Calculated properties

When the band of the skeletal bend at CH bonded to two C and Ru (mixed with the antisymmetric Ru-C stretch of CH bonded to two C and Ru; the lower in wavenumber of 2 such; 2 modes per cell) at the reacting site before the step O-Ru(C5H5)* + H2O + H2O → O-Ru(OH)* + CpH + H2O (earlier: RuCp2 binds at O-H and loses Cp as CpH) on (101) surface of α-cristobalite SiO₂ with 4.9 Q³ silanols/nm² (in-plane cell area of 1.6 nm²) is calculated with rev-vdW-DF2 (remark: not checked against measurements), the IR intensity per cell with the field normal to the surface is 1.8 km/mol.
We ran GGA-PBEsol on the band of the antisymmetric stretch of H bonded to Ru and Si (mixed with the symmetric stretch of H bonded to Ru and Si; 2 modes per cell) at the reacting site after the step SiH3(NiPr2) → SiH3* + NiPr2* on clean (0001) surface of ruthenium (in-plane cell area of 1.0 nm²) (remark: not checked against measurements; the product may have lower forms) and found that its IR intensity per cell with the field normal to the surface is 2.3 km/mol.
When the band of the C-C stretch of CH bonded to two C (mixed with the Si-C stretch of C bonded to two C and Si; bend of CH bonded to two C; the 3rd highest in wavenumber of 3 such; one mode per cell) at the reacting site after the step N-H* + SiPh(OMe)3 → N-SiPh(OMe)2* + MeOH on β-Si₃N₄(0001) with surface densities of 6.0 nm⁻² for NH₂ and 6.0 nm⁻² for NH (in-plane cell area of 1.5 nm²) is calculated with r²SCAN+rVV10 (remark: not checked against measurements; the product may have lower forms), the IR intensity per cell with the field normal to the surface is 4.6 km/mol.
We ran GGA-PBEsol on the band of the bend of SiH bonded to three Si (6 modes per cell) at the reacting site before the step Si-H* + Si(nPr)Cl3 → Si-Si(nPr)Cl2* + HCl on (2×1)-reconstructed Si(100) surface with each dimer atom capped by a single H (in-plane cell area of 1.2 nm²) (remark: not checked against measurements) and found that its IR intensity per cell with the field normal to the surface is 0.4 km/mol.